DFT results

| Compound | Symmetry | Case | Functional | Remark | Result |
|---|---|---|---|---|---|
| TiO₂ | - | tin hopping between interstitial positions, anatase, net charge +4 | RPA+ on HSE06's orbitals | In r2SCAN a form with the displaced host atom further from the guest, or the host further rearranged, lies up to 0.2 eV below the lowest compact form; this method missed its lab check | energy barrier for migration in three dimensions 1.44 eV |
| YZrSb | I4/mmm | - | r²SCAN+rVV10 | - | calculated fundamental gap including spin–orbit effects 0.00 eV |
| monoclinic Ba₄SrAu₃(100) surface | Cc | Ba-terminated, with Au beneath | r²SCAN | - | workfunction 2.26 eV |
| K2IrF6 | P-3m1 | (0001) surface, ending in K over 3 F, from the bulk band edges | r²SCAN | - | ionization potential (IP) 5.51 eV |
| rhombohedral Bi₃Se₄(0001) surface | R-3m | Se-terminated, with Bi beneath | r²SCAN+rVV10 | - | workfunction 4.68 eV |
| HfZrO4 | Pc | Mg on Hf's site next to interstitial H, an ordered alloy | HSE | the host may rearrange around Mg_Hf–H_i(+2); a lower state of Mg_Hf–H_i(+2) may be missing | defect magnetic moment μ in the q = +2 state 1 μ_B |
| CuAu-ordered In₀.₅Al₀.₅As(100) surface | P-4m2 | InAs-terminated, with AlAs beneath, from the bulk band edges | r²SCAN+rVV10 | - | ionization potential (IP) 5.23 eV |
| orthorhombic YPdSi(001) surface | Pmmn | Pd-terminated, with Si beneath | r²SCAN | - | workfunction 3.80 eV |